Calculated properties

- La₃BiSe₂ (#164), +1% equibiaxial strain in (0001): BEEF-vdW density of electronic states g(E) within roughly 0.2 eV on either side of the Fermi level 0.635 states/eV per atom, E_strained − E_unstrained 1.338 meV atom⁻¹, average in-plane normal stress (+ tensile, − compressive) 0.721 GPa